zinc blende SiGe, tin–hydrogen complex (Sn_Ge–H_i), chemically ordered alloy, defect charge 0, spin state S = 1/2, approximate point group C3v
functional: DD-PBE0 on HSE06 geometries
remark: this charge is never the stable one; sensitive to the k-mesh
net spin on all the Ge atoms: 0.34 electrons
net spin on all the H atoms: 0.04 electrons
net spin on all the Si atoms: 0.43 electrons
net spin on all the Sn atoms: 0.19 electrons